r2SCAN+rVV10 predicts that the etch step (*Ge)(*GeH)2Ge(CH3) + H2O(g) → (*Ge)(*GeH)Ge(CH3)(OH) + *GeH2 (H2O breaking the Ge-Ge chain bond) on Ge(110), with one H on each top Ge atom (1.36 nm² cell) has a Ge–O distance of the newly created bond at the product geometry of 1.80 Å and a Ge–H distance of the newly created bond at the product geometry of 1.53 Å.

r2SCAN+rVV10 predicts that the etch step (*Ge)(*Si)(*SiH)Ge(OH) + H2O(g) → (*Ge)(*Si)Ge(OH)2 + *SiH2 (H2O breaking the Ge-Si dimer bond) on hydrogen-passivated Si0.5Ge0.5(100)-2×1 surface with a single H bonded to every dimer atom (at the reacting Ge, whose initial neighbours O, Si, Si and Ge sit at 1.81, 2.40, 2.48 and 2.45 Å, with cleavage of the 2.48 Å bond, lateral cell area 1.22 nm²) (remark: one random arrangement of the alloy) has a Ge–O distance of the newly created bond at the product geometry of 1.80 Å and a Si–H distance of the newly created bond at the product geometry of 1.48 Å.